Simulation summary

Calculations on orthorhombic Ni₂SrGe₂ (Fmmm) with r²SCAN yield a density of electronic states g(E) within roughly 0.4 eV on either side of the Fermi level of 0.596 states/eV per atom and a highest phonon frequency at q = 0 for the cell used in the calculation of 251.4 cm-1.

Calculations on monoclinic InSbSe₂Te (Cm) with rVV10 yield a density of electronic states g(E) within roughly 0.4 eV on either side of the Fermi level of 0.104 states/eV per atom.

Calculations on orthorhombic PdBaSi₃ (Fmm2) with HISS yield a density of electronic states g(E) within roughly 0.4 eV on either side of the Fermi level of 0.283 states/eV per atom.

Calculations on cubic Pb₃Al (Pm3̄m) with PBEsol (remark: doubtful) yield a density of electronic states g(E) within roughly 0.4 eV on either side of the Fermi level of 0.568 states/eV per atom, a Hill-averaged shear modulus GH of 9.05 GPa, a Hill-averaged Young's modulus of 25.53 GPa, a VRH Poisson's ratio of 0.411, a longitudinal sound speed in the polycrystalline material of 2.474 km/s and a polycrystalline transverse sound velocity of 0.963 km/s.

With LDA (VWN), we obtain for CuAl2-type Zr₂Rh a density of electronic states g(E) within roughly 0.4 eV on either side of the Fermi level of 1.247 states/eV per atom.

With optPBE-vdW, we obtain for monoclinic Sn₄S₆TeSe (Cm) a density of electronic states g(E) within roughly 0.4 eV on either side of the Fermi level of 0.141 states/eV per atom.

With WC, we obtain for Nb10SnPb (C2/m) a density of electronic states g(E) within roughly 0.4 eV on either side of the Fermi level of 0.852 states/eV per atom.

Calculations on orthorhombic In₃SbS₂ (Fmmm) with TM yield a density of electronic states g(E) within roughly 0.4 eV on either side of the Fermi level of 0.315 states/eV per atom.

With r²SCAN, we obtain for tetragonal SnRh₂Cr (I4/mmm) (-2% axial strain in the [110] direction) a density of electronic states g(E) within roughly 0.4 eV on either side of the Fermi level of 0.476 states/eV per atom, a highest phonon frequency at q = 0 for the cell used in the calculation of 257.4 cm-1, a highest spin moment of any atom of 3.174 μB, an E_strain of 4.404 meV/atom and a uniaxial tensile stress (negative in compression) of -5.112 GPa.

Calculations on hexagonal AlMo₂WC₂ (P6₃/mmc) with PBEsol yield a density of electronic states g(E) within roughly 0.4 eV on either side of the Fermi level of 0.646 states/eV per atom, a Hill-averaged shear modulus GH of 114.3 GPa, a Hill-averaged Young's modulus of 295.9 GPa, an elastic stiffness constant C11 of 399.6 GPa, an elastic stiffness constant C12 of 169.0 GPa and an elastic stiffness constant C13 of 159.7 GPa.

Calculations on monoclinic Rh₃Y₂LaC₆ (C2) with r²SCAN yield a density of electronic states g(E) within roughly 0.4 eV on either side of the Fermi level of 0.189 states/eV per atom, a highest phonon frequency at q = 0 for the cell used in the calculation of 1456 cm-1 and an enthalpy of mixing ΔH_mix from the Amm2 end members YRhC₂ and LaRhC₂ of 17.42 meV/atom.

With HLE17, we obtain for monoclinic NbSe₂ (C2/m) a density of electronic states g(E) within roughly 0.4 eV on either side of the Fermi level of 0.598 states/eV per atom.